DFT results

Calculations on NbWC<sub>2</sub> (P-6m2) with r2SCAN meta-GGA yield a shear modulus of 196 GPa and a Young's modulus E of 491 GPa.
With r2SCAN meta-GGA, we obtain for Sc<sub>2</sub>TcCu (Pmma) a crystal density of 6.15 g/cc, a formation energy with respect to competing phases of 56 meV atom⁻¹, a cohesive energy (E<sub>coh</sub>) of 4.76 eV atom⁻¹ and a Fermi-level density of states of 0.74 per eV per atom.
With an optimally tuned hybrid (PBE-based), we obtain for Ba<sub>4</sub>YBi<sub>2</sub>TaO<sub>12</sub> (P2/m) a tuned short-range exact-exchange mixing parameter of 24.5 % and a mean-square spread of the Wannier orbital chosen for optimal tuning of 1.41 Å².
With phonons at Γ and the response to a field (r²SCAN), we obtain for La<sub>3</sub>Au<sub>3</sub>BiSb<sub>3</sub> (C2) a static dielectric constant used in AMSET of 30.3 and an effective energy of the polar optical phonons of 13 meV.
Calculations on SrNiH<sub>3</sub>(211) (Pm-3m) (treated as non-magnetic) with r2SCAN meta-GGA yield a surface energy of 0.74 J/m2.
Calculations on Cr2GaB (P63/mmc) with r2SCAN meta-GGA yield a maximum on-site magnetic moment of 1.00 Bohr magnetons, a volume magnetization μ<sub>0M</sub> of 0.00 T, a Fermi-level spin polarization magnitude of 0.00 % and a magnetic energy difference ΔE = E<sub>other</sub> − E<sub>FM</sub> (lowest-energy other order) of -29 meV per magnetic atom.
Calculations on Na<sub>9</sub>Ho<sub>8</sub>F<sub>33</sub> (P1) with r2SCAN meta-GGA (remark: 4f moments left out) yield a magnetization M of 0.00 μB per atom.
With r2SCAN meta-GGA, we obtain for RuPtAl<sub>2</sub>(102) (P4/mmm) a surface energy of 2.08 J/m2.